DFT results

Crystal & Symmetry & Case & Functional & Result \\
\hline
Ga₄As₃N & No. 215 & As 3d core level, reference: arsenic, in space group 166 & r2SCAN & binding energy from the Fermi level 40.05 eV; binding energy shift -1.65 eV; initial state part of the shift -1.73 eV; screening part of the shift 0.09 eV \\
2H-NbSe2 & P63/mmc & - & r2SCAN+rVV10 & mean on site force constant (Nb) 239 N/m; mean on site force constant (Se) 145 N/m \\